Calculated properties

Formula & Case & Functional & Remark & Isotropic hyperfine coupling constant of ¹⁷⁷Hf [MHz] & Axial part (A∥ − A_iso)/2 of the ¹⁷⁷Hf hyperfine tensor [MHz] \\
\hline
monoclinic HfO2 & substitutional La impurity at the Hf site, charge +2, spin 3/2, about C1 symmetry, nucleus: Hf with 7 O at 2.05 to 2.18 Å, 7.05 Å from the atom with the most spin & HSE06 & a lower, rearranged state exists; the isotropic part lacks core polarization & -8.54 & 0.25 \\